formula; space group; system; method; result; lab value
orthorhombic Zn3SeS2; Imm2, #44; -; r2SCAN; net magnetic moment 0.0 μB/atom; -
cubic samarium (Sm); Fm-3m, #225; (111) surface plane; r2SCAN; work function 3.2 eV; Sm (rhombohedral, R-3m): work function = 2.7 eV
Bi6MgO12; R-3; -; r2SCAN; formation energy -1.2 eV/atom; -
monoclinic ZrNa2S3; C2/m, #12; -; DD-RSH-CAM with spin-orbit coupling; calculated excess of the least direct gap over the band gap by DD-RSH-CAM 0.16 eV; -
2H-NbSe2; P63/mmc; -; optB86b-vdW; net magnetic moment 0.0 μB/atom; -
rhombohedral Cu3BiSe4; R3m, #160; -; HSE06; calculated band gap 0.0 eV; -
rhombohedral Sn4CaTe5; R-3m, #166; -; HSE06; calculated least direct gap 0.57 eV; -
orthorhombic Ni3GeS; Pnma, #62; -; r²SCAN+rVV10; calculated band gap 0.0 eV; -